[r2SCAN+rVV10] CuHg2AlTe4 (Pmn2_1), (110) slab: ionization potential = 5.09 eV
[r2SCAN] Ba3NiO4 (R-3c), (0001) slab: ionization potential = 2.89 eV
[r2SCAN] Fe(SCN)2 (C2/m), (001) slab: ionization potential = 5.23 eV
[r2SCAN] AgBSe2 (I-42d), (110) slab: ionization potential = 5.57 eV
[r2SCAN+rVV10] AgHgSbSe2 (P21/m), (010) surface: ionization potential = 5.17 eV
[r2SCAN] CdTi2O5 (Cmcm), (001) slab: ionization potential = 6.69 eV
[r2SCAN] Zn3Ti2O7 (Cmc21), (100) surface: ionization potential = 6.47 eV
[r2SCAN] CuCd2GaS4 (Cm), (010) slab: ionization potential = 5.16 eV
[r2SCAN+rVV10] SrZrSi2O7 (P21/c), (100) surface: ionization potential = 6.79 eV
[r2SCAN+U] Na2MnO3 (C2/m), (10-1) surface: ionization potential = 4.62 eV
[r2SCAN] ordered GeTe0.5S0.5 (P2_1/m), (100) slab: ionization potential = 4.70 eV
[r2SCAN+U] KTl2MoF6 (Fm-3m), (100) slab: ionization potential = 4.72 eV
[r2SCAN+rVV10] SrC4O4 (I4/mcm), (100) surface: ionization potential = 5.69 eV
[r2SCAN+rVV10] BaB2S4 (Cc), (010) surface: ionization potential = 5.66 eV
[PBEsol] CdBeS2 (Pna21), (100) surface: ionization potential = 6.19 eV
[r2SCAN] In2BP3O12 (P6_3/m), (0001) slab: ionization potential = 7.48 eV
[r2SCAN] BeCdGe2P4 (I-4), (100) slab: ionization potential = 5.25 eV
[r2SCAN] CaNb2O6 (P2_1/c), (012) slab: ionization potential = 6.42 eV
[r2SCAN+rVV10] CrSeBr (Pmmn), (001) surface: ionization potential = 6.27 eV
[r2SCAN] ordered Ga0.5Al0.5Cl2 (P2_1/c), (001) slab: ionization potential = 7.50 eV
[r2SCAN] CaZrGeO5 (P-1), (110) slab: ionization potential = 6.77 eV
[r2SCAN+rVV10] Ga4SnSb2S (I-42m), (102) slab: ionization potential = 4.90 eV
[r2SCAN+rVV10] Ba3Si4P6 (P2_1/m), (10-1) slab: ionization potential = 2.70 eV
[r2SCAN] Sc4In2O9 (P-3c1), (01-12) slab: ionization potential = 5.81 eV